First-principles data

## InZrB (P-3m1)
r²SCAN results
density: 7.13 g/cm³
energy above competing phases: 114 meV/atom
cohesive energy: 5.38 eV/atom
states at Fermi level: 0.63 per eV per atom

## Hf$_{10}$C$_{6}$As$_{5}$ (P6$_{3}$/mmc)
r²SCAN results
density: 11.53 g/cm³
energy above competing phases: 69 meV/atom
cohesive energy: 6.89 eV/atom
states at Fermi level: 0.25 per eV per atom

## RbHf2ZrNbN5 (R3m)
r²SCAN results
density: 8.77 g/cm³
energy above competing phases: 55 meV/atom
cohesive energy: 6.49 eV/atom
states at Fermi level: 0.15 per eV per atom

## Ti$_{3}$Pr$_{2}$O$_{9}$ (Pnma)
r²SCAN results
density: 5.46 g/cm³
energy above competing phases: 41 meV/atom

## Ga$_{2}$Na$_{2}$SiSe$_{6}$ (I4/mcm)
r2SCAN+rVV10 results
density: 4.21 g/cm³
energy above competing phases: 5 meV/atom
cohesive energy: 3.55 eV/atom

## Pa$_{2}$Mg$_{2}$O$_{7}$ (Fd-3m)
r²SCAN results
density: 7.47 g/cm³
energy above competing phases: 163 meV/atom
cohesive energy: 6.66 eV/atom

## Al$_{6}$MgSiAs$_{8}$ (P-42$_{1}$m)
r²SCAN results
density: 3.68 g/cm³
energy above competing phases: 9 meV/atom
cohesive energy: 3.74 eV/atom

## WTa$_{2}$SnAlLiO$_{12}$ (P-42$_{1}$m)
r²SCAN results
density: 7.41 g/cm³
energy above competing phases: 23 meV/atom
cohesive energy: 6.38 eV/atom

## Sr16Bi7PdPtSc7O48 (P1)
r2SCANh results
density: 6.54 g/cm³

## Ir$_{4}$BiPb$_{3}$O$_{14}$ (R-3m)
r²SCAN results
density: 11.11 g/cm³
energy above competing phases: 1 meV/atom
cohesive energy: 4.70 eV/atom
states at Fermi level: 0.28 per eV per atom

## NiCoCaSi$_{2}$ (I-4m2)
r²SCAN results
density: 4.72 g/cm³
energy above competing phases: 0 meV/atom
cohesive energy: 4.75 eV/atom
states at Fermi level: 0.44 per eV per atom

## Cs2Mg2(SO4)3 (P213)
r²SCAN results
density: 3.81 g/cm³
energy above competing phases: -20 meV/atom
cohesive energy: 4.63 eV/atom

## silicon carbide (SiC) (P-3m1)
r²SCAN results
density: 3.19 g/cm³
cohesive energy: 6.37 eV/atom
experimental value: SiC (6H, P63mc): density 3.217 g/cm³ (X-ray); SiC (phase not stated): cohesive energy 1183 kJ/mol

## YNdC (R-3m)
rev-vdW-DF2 results
density: 5.71 g/cm³

## PZT 50/50 (Pb$_{2}$ZrTiO$_{6}$) (P4mm)
r²SCAN results
density: 7.82 g/cm³
energy above competing phases: 21 meV/atom
cohesive energy: 5.93 eV/atom

## LiTaO2 (R3m)
r²SCAN results
density: 9.25 g/cm³
cohesive energy: 6.32 eV/atom

## SrCs$_{2}$F$_{4}$ (Pbam)
r2SCAN+rVV10 results
density: 4.39 g/cm³
energy above competing phases: 45 meV/atom
cohesive energy: 4.47 eV/atom

## V$_{4}$Si$_{2}$C (Pbam)
r²SCAN results
density: 5.28 g/cm³
energy above competing phases: 97 meV/atom
cohesive energy: 5.67 eV/atom
states at Fermi level: 0.57 per eV per atom

## Hf$_{2}$Sc$_{6}$C$_{7}$ (Fm-3m)
r²SCAN results
density: 5.76 g/cm³
energy above competing phases: 106 meV/atom
cohesive energy: 6.66 eV/atom
states at Fermi level: 0.29 per eV per atom

## In$_{15}$BeAs$_{15}$Se (R3m)
HSEsol results
density: 5.61 g/cm³
energy above competing phases: 109 meV/atom

## LiMnPd2 (Fm-3m)
r²SCAN results
density: 8.08 g/cm³
energy above competing phases: 6 meV/atom
cohesive energy: 3.73 eV/atom
states at Fermi level: 0.22 per eV per atom

## Pd$_{6}$YSr (P4/mmm)
r²SCAN results
density: 9.46 g/cm³
energy above competing phases: 83 meV/atom
cohesive energy: 4.44 eV/atom
states at Fermi level: 0.44 per eV per atom

## Bi7AlSi8O28 (C2)
B3LYP results
density: 6.02 g/cm³
energy above competing phases: 81 meV/atom

## GaInZn$_{5}$O$_{8}$ (P2$_{1}$/m)
r²SCAN results
density: 5.99 g/cm³
energy above competing phases: 9 meV/atom
cohesive energy: 4.11 eV/atom